## individual ruthenium atom adsorbed on the (111) surface of rhodium under an equibiaxial compressive strain of 3%
RPBE results
remark: the same calculation in r2SCAN+rVV10 missed its lab check on metal adatoms
adatom binding energy relative to the free atom (negative = bound): -3.877 eV